Within DD-r2SCAN + one-dimensional multiphonon theory with HSE06 coupling, Au on Si's site in zinc-blende SiGe (F-43m) (an ordered alloy, net spin 1 μB at charge 0 and 0 μB at charge -1) (remark: the spin is unsure; from an extrapolated curve; other routes probably dominate; such values missed their lab check badly, and real capture can be far faster) is found to have a direct multiphonon capture cross-section at 300 K (hole capture at charge -1) of 1.8e-20 cm². Within r2SCAN+rVV10, the etch step *NH2 + *NH → *N + NH3(g) (NH3 forming from NH2 and a neighbouring NH; once the site has reacted with 3 HF) on (100)-oriented ZrN with a clean surface (1.36 nm² surface cell) (remark: not checked against measurements; a better way to the gas may need less; a higher saddle may lie on the way; its electronic state is in doubt; the initial surface may have a lower form; the saddle covers only a later part of the step) is found to have an overall barrier (largest rise from any state to a later one, desorption included) of 1.60 eV. An O atom (bonded to 1 In and 2 Ga; 3.48 Å from the defect) at interstitial H (charge +1; as a hydroxyl; nearest metals Ga at 2.4 Å, In at 2.7 Å, Ga at 3.0 Å, Zn at 3.1 Å and Ga at 3.4 Å) in a-In–Ga–Zn–O with cation ratio In:Ga:Zn = 1:4:1 was studied in r2SCAN meta-GGA (remark: such values missed their lab check; a learned potential made the glass), where its quadrupole coupling C_Q of ¹⁷O equals 6.96 MHz and its field-gradient asymmetry η equals 0.17. The O recoil in GaInO$_4$Zn (layered, ordered Ga/Zn sites, lattice constants b < a < c, 2 Ga + 2 Zn neighbours, 182 atoms, T = 0 K, PKA direction [1 -0.3 -0.75], 42° from the nearest bond direction, impact parameter 0.3 Å on the O atom 2.6 Å along the path, single run with E$_{PKA}$ = 24.8 eV) was studied in r2SCAN molecular dynamics (remark: may be off, as a trajectory didn't conserve energy well), where its closest In-In approach in the cell equals 3.04 Å, its closest In-O approach in the cell equals 1.71 Å, its closest In-Zn approach in the cell equals 3.16 Å, its closest O-O approach in the cell equals 1.15 Å, its closest O-Zn approach in the cell equals 1.55 Å and its closest Zn-Zn approach in the cell equals 2.43 Å. Ir self-diffusion along the coincidence interface of Ir(111) with Ta-terminated WC-type TaN(0001) (16:13 coincidence cell, rotation angle 13.9°, TaN strained by 2.7% and 2.7%) was studied in DFT (PBEsol) (remark: the same calculation in r2SCAN missed its lab check; an idealized interface), where its activation energy including any defect formation (along [-101]) equals 3.31 eV, its activation energy including any defect formation (along [1-21]) equals 3.31 eV and its activation energy in the easiest direction minus the bulk's equals -1.39 eV. Within DD-PBE0 on HSE06 geometries, a Ti interstitial in zinc blende AsGa (F$\bar{4}$3m, #216) (charge +2, spin 1, about C3v symmetry, nucleus: Ti with 4 Ga at 2.66 to 2.71 Å and 6 As at 2.79 to 2.87 Å, part of the defect and with the most spin) (remark: transition-metal guests' couplings missed their lab check; much of the isotropic part may be the PAW potential's error; the orbital term is left out, and may be large) is found to have an isotropic ⁴⁷Ti hyperfine coupling a of 20.4 MHz. Within ωB97X-D3(BJ) (ωB97X-V for some structures), WF$_6$ + CH$_3$C(O)OH → W(CH$_3$C(O)O)F$_5$ + HF (protonolysis, gas phase) is found to have an activation entropy at 298 K and 1 bar (from separated reactants, singlet path) of -163.2 J/(mol K) and a zero-point contribution to the activation enthalpy (from separated reactants, singlet path) of 1.1 kJ/mol. Within HSE06 hybrid DFT, a Ge dangling bond (backed by three Si) with N in place of the Ge near the interface of SiO2 on relaxed Si0.75Ge0.25(001) (0.6 Å into the Si0.75Ge0.25 from interface 2) (remark: one site in one model) is found to have a net spin moment (charge state -2) of 0.00 μB, a length of the N atom's shortest bond, to Si (charge state -2) of 1.639 Å and an intrinsic atomic orbital (IAO) charge of the N atom (charge state -2) of -1.13 e. A pair made of a substitutional C impurity at the O site and a H interstitial in HfO$_2$ (Pca2$_1$, #29) (charge 0, spin 1/2, on the O site with 3 Hf at a mean 2.10 Å, about C1 symmetry, nucleus: Hf with 6 O at 2.05 to 2.27 Å and 1 C at 2.27 Å, 2.27 Å from the atom with the most spin) was studied in r2SCAN on HSE06 geometries (remark: this charge is never the stable one; the electron may be partly the host's own; the isotropic part lacks core polarization), where its isotropic ¹⁷⁷Hf hyperfine coupling a equals 66.7 MHz and its axial ¹⁷⁷Hf hyperfine coupling b (A∥ = a + 2b) equals 7.25 MHz. Within RPBE + defect scattering theory, interstitial N next to a vacancy of Al in Al3Ti (I4/mmm) (vacancy on the 2b Al site, D022 structure) (remark: not checked against measurements) is found to have a residual resistivity in the dilute limit (averaged over directions) of 16.0 μΩ cm per at.%. the gas-phase ion-pair formation e⁻ + S(OH)(OtBu) → S(OtBu)⁺ (as loosely held pieces) + OH⁻ + e⁻ was studied in ωB97M-V//ωB97X-D3(BJ) (remark: not checked against measurements), where its thermochemical threshold energy at 0 K equals 9.28 eV. Within RPBE//rev-vdW-DF2, cleavage of oxygen from surface-bound MoOI, with MoI and O both staying adsorbed, on Mo$_5$Si$_3$(110) terminated by silicon (remark: this method puts whole depositions too far uphill) is found to have a reaction energy (each species adsorbed separately) of -0.10 eV. A substitutional Mg impurity at the Ti site in antiferrodistortive O$_3$SrTi (μ$_{tot}$(q = -1) = 1 μB, μ$_{tot}$(q = -2) = 0 μB) was studied in HISS (remark: one charge is never the lowest (negative U); depends on the cell's size; may include a distortion of the host itself; from an extrapolated curve; such values missed their lab check), where its relaxation energy (charge -1, from the geometry of charge -2) equals 1.34 eV and its Huang Rhys factor (charge -1, from the geometry of charge -2) equals 34. C on Al's site next to a vacancy of Al in alpha-Al2O3 (R-3c) (charge +1, spin 3/2, about C1 symmetry, nucleus: C with 3 O at 1.28 to 1.29 Å, part of the defect, 6.88 Å from the atom with the most spin) was studied in PBEsol on HSE06 geometries (remark: a state with opposed spins is lower; the ground state is unsure), where its isotropic ¹³C hyperfine coupling a equals -0.09 MHz, its axial ¹³C hyperfine coupling b (A∥ = a + 2b) equals 0.20 MHz and its net spin on the atom (in its Voronoi cell) equals -0.001 electrons. HI on CH$_2$CHCH$_2$-precovered Mo(110) (2.7 CH$_2$CHCH$_2$/nm²) (surface cell area 1.12 nm²) was studied in optB88-vdW//rev-vdW-DF2 (remark: the same calculation in rev-vdW-DF2 missed its lab check on clean surfaces; an adsorbed state may be short-lived), where its change in adsorption energy from the clean surface (positive if weaker) equals 0.08 eV. Within r2SCAN+rVV10, the band of the umbrella of CH3 bonded to Si (3 modes per cell) at the reacting site after the step SiMe3Cl → SiMe3* + Cl* on TiN(100), clean surface (cell area 1.2 nm²) (remark: such values missed their lab check in r2SCAN+rVV10; the product may have lower forms) is found to have a harmonic wavenumber of the band's lowest mode of 1278 cm-1 and a harmonic wavenumber of the band's highest mode of 1300 cm-1. Within optB86b-vdW, a bilayer of GaSe-type GaInSe2 (Se-Ga-In-Se from the bottom) in AbbA BccB stacking (site letters run upward through the stack, cations lowercase and anions uppercase) (remark: not checked against measurements) is found to have an electrostatic potential step (vacuum above minus below) of -421.7 mV, an interlayer shear mode of rigid layers of 13.4 cm-1 and an interlayer breathing mode of rigid layers of 23.8 cm-1. Within r2SCAN+rVV10, an SnS-type monolayer of PbGeSSe (Ge and Se above, Pb and S below) (relaxed from a polar start) (remark: not checked against measurements) is found to have a lattice constant along the armchair axis of 4.321 Å, a lattice constant along the zigzag axis of 4.031 Å, a thickness between its outer atomic planes of 2.73 Å, a polar displacement of the metals along the armchair axis of 0.336 Å, an in-plane 2D polarization of 290 pC/m and an electrostatic potential step (vacuum above minus below) of -1.259 V. Within LAK on r2SCAN geometries, an In atom (bonded to 6 O; 2.61 Å from the defect) at two interstitial H from a split H2 (charge 0; as one H on metal and a hydroxyl; the metals nearest to either H are In at 1.7 Å, Zn at 2.5 Å, Ga at 2.6 Å, In at 2.6 Å and Ga at 3.0 Å) in a-In–Ga–Zn–O with cation ratio In:Ga:Zn = 2:1:1 (remark: such values missed their lab check, which had only other elements; a learned potential made the glass; the structure isn't a minimum in HSE06; the sign means little, as η is near 1) is found to have a quadrupole coupling C_Q of ¹¹⁵In of 82 MHz. A substitutional Y impurity at the Ca site in CaF$_2$ (Fm$\bar{3}$m, #225) (spin-polarized, total moment 1 μB at charge state 0 and 0 μB at charge state -1, not the lowest-energy structure but a metastable one at charge state -1) was studied in HISS (remark: one charge is never the lowest (negative U); one charge would lose its carrier to a band; from an extrapolated curve; such barriers missed their lab check, and real ones can be far lower), where its Marcus capture barrier (electron capture at charge 0) equals 0.36 eV. Within r2SCAN with semicore states, an O atom (bonded to 1 Ga and 2 Zn at 1.80 to 1.97 Å) in amorphous gallium zinc oxide with an atomic Ga:Zn ratio of 1:1 (no defects, quench #8) (remark: such values missed their lab check; a learned potential made the glass) is found to have a quadrupole coupling C_Q of ¹⁷O of 4.85 MHz. Within DFT (PBEsol), polar orthorhombic (Pca21) ZrO2 with Nd on 6.25% of the cation sites and compensating vacancies on 1.56% of the O sites ((111) film at 0% biaxial strain, one quasi-random Zr30Nd2O63 cell, lowest unconstrained path found for polarization reversal in 32 formula units) (remark: not checked against measurements) is found to have a switching barrier of 25.6 meV per formula unit. Within ωB97M-V/SMD//B3LYP-D4, the third intermediate in the aqueous cleavage of the Ta-O bond of TaO(OH)2-OTaO(OH)2 (a cluster model of Ta2O5) by acetic acid (3 further explicit waters, etchant at 1 mol/L, a path on which the metal first binds the new group; at this point: with the bond whole and a new group other than water on the metal) is found to have a Ta-O Wiberg bond order (bond to the leaving group) of 0.13, an intrinsic atomic orbital charge on the central Ta of 1.91 e and an intrinsic atomic orbital charge on the leaving O of -0.71 e. A C atom (in C3H9Si; bonded to 3 H and Si; one of 3 alike) of the adsorbed product of the step SiMe3(NMe2) → SiMe3* + NMe2* on bare (010) β-Ga$_2$O$_3$ (θ = 0.73 nm⁻²) was studied in HSE06 ΔSCF on r2SCAN+rVV10 geometries (remark: not checked against measurements; the surface is metastable, as it has a lower form; the product may have lower forms), where its core-level C 1s binding-energy shift (relative to C bonded to 3 H and Si in gaseous SiMe3(NMe2)) equals 0.28 eV. outward diffusion of hydrogen at the Si-terminated hexagonal MoSi$_2$(10$\bar{1}$1) surface (weakest-bound H, 9.8/nm² coverage (7 per cell), rest still adsorbed on the surface, transfer from the most stable site 0–2.15 Å deep up to the most stable surface site, no tunneling correction) was studied in r2SCAN+rVV10 + harmonic transition-state theory on rescaled rev-vdW-DF2 geometries and vibrations (remark: not checked against measurements), where its log10 of the rate constant in s⁻¹ (200 °C) equals 11.8, its log10 of the rate constant in s⁻¹ (300 °C) equals 12.1 and its log10 of the rate constant in s⁻¹ (400 °C) equals 12.3. the gas-phase dissociation SeH(OSiMe3)⁻ → Se(OSiMe3) + H⁻ was studied in ωB97M-V//ωB97X-D3(BJ) (remark: not checked against measurements), where its dissociation energy at 0 K equals 3.13 eV. Within DD-PBE0 on HSE06 geometries, Hf on Al's site next to Si on Al's site in wurtzite AlN (P63mc) (charge -1, spin 1/2, about Cs symmetry) is found to have a net spin on all the Al atoms of 0.20 electrons, a net spin on all the Hf atoms of 0.37 electrons, a net spin on all the N atoms of 0.27 electrons and a net spin on all the Si atoms of 0.16 electrons. Within r2SCAN molecular dynamics, the Sb recoil in GaSb (F$\bar{4}$3m, #216) (struck atom bonded to 4 Ga, 144 atoms per cell, 0 K, momentum transfer along [0.17 -1 0.01], 48° off the direction to a bonded atom, Ga lying 4.8 Å downrange at a lateral offset of 1.8 Å) is found to have a farthest excursion of the struck atom (after a recoil of 6.91 eV) of 1.87 Å, a farthest excursion of the struck atom (after a recoil of 8.29 eV) of 2.32 Å, a farthest excursion of the struck atom (after a recoil of 9.95 eV) of 3.00 Å, a farthest excursion of the struck atom (after a recoil of 11.9 eV) of 3.41 Å, a farthest excursion of the struck atom (after a recoil of 14.3 eV) of 3.96 Å and a farthest excursion of the struck atom (after a recoil of 15.7 eV) of 4.68 Å. Within DFT (PBEsol), the band of the bend of CH bonded to two C and Ru (the 2nd highest in wavenumber of 6 such; one mode per cell) at the reacting site after the step RuCp2 → Ru(C5H5)* + C5H5* on bare Cu(111) (0.9 nm² cell) (remark: such values missed their lab check in r2SCAN+rVV10; the product may have lower forms) is found to have a harmonic wavenumber of 1214 cm-1. Within ωB97M-V//ωB97X-D3(BJ), gaseous As(SMe)2 (name: bis(methanethiolato)arsenic) (remark: not checked against measurements) is found to have an adiabatic ionization energy of 6.81 eV. Within HSE06 on r2SCAN geometries, the recoil ejection of SiCl from the surface of (110) face of silicon with every top atom singly terminated by hydrogen and a subsequent HCl loading of 0.8 nm⁻² (SiCl group with 3 Si–Si bonds to the solid and its Si at 2.59 Å below the outermost atom, launched as a whole along the outward normal, 1.25 nm² surface cell, T = 0 K) (remark: the same calculation in r2SCAN missed its lab check on differences between elements' cohesive energies) is found to have a frozen-atom removal energy (to take neutral SiCl far away with every atom frozen) of 6.65 eV. C on O's site in monoclinic ZrO2 (P21/c) (on the O site with 3 Zr neighbours at a mean 2.09 Å, net spin 0 μB at charge +6 and 1 μB at charge +5) was studied in HISS (remark: it has rearranged away from the named sites; one charge is never the lowest (negative U); an unsure charge correction; such values missed their lab check), where its relaxation energy (charge +6, from the geometry of charge +5) equals 2.32 eV, its Huang Rhys factor (charge +6, from the geometry of charge +5) equals 43, its effective phonon energy (charge +6, along the +6/+5 configuration coordinate) equals 52 meV, its relaxation energy (charge +5, from the geometry of charge +6) equals 1.69 eV, its Huang Rhys factor (charge +5, from the geometry of charge +6) equals 29 and its effective phonon energy (charge +5, along the +6/+5 configuration coordinate) equals 55 meV.